Computed values

| crystal | symmetry | method | spontaneous polarisation [μC/cm²] |
|---|---|---|---|
| Ge3F8 | C2/m | r²SCAN, at 0 K, by one route | 0.0 |
| ScO(OH) (scandium oxyhydroxide) | R3m, no. 160 | r²SCAN+rVV10, at 0 K, by one route | 44.8 |
| Nb2Te6I | P21/c, no. 14 | r²SCAN+rVV10, at 0 K, by one route | 0.0 |
| GeF3 | P-1, no. 2 | r²SCAN, at 0 K, by one route | 0.0 |
| PbHg2I6 | P1 | r²SCAN+rVV10, at 0 K, by one route | 21.4 |
| KOH (potassium hydroxide) | Cmc21, no. 36 | r²SCAN+rVV10, at 0 K, by one route | 15.4 |
| rhombohedral cesium lead trifluoride | - | r²SCAN, at 0 K, by one route | 2.3 |
| LaAs2 (lanthanum diarsenide) | Cc, no. 9 | r²SCAN+rVV10, at 0 K, by one route | 21.9 |
| Al4CrO5(OH)5 | Cmc21, no. 36 | r²SCAN+rVV10, at 0 K, by one route | 24.0 |
| NaYGeS4 | P21, no. 4 | r²SCAN, at 0 K, by one route | 2.7 |
| PbSb2Te4 | R-3m | r²SCAN+rVV10, at 0 K, by one route | 0.0 |
| Na2SrSnS4 | Fmm2 | r²SCAN+rVV10, at 0 K, by one route | 44.1 |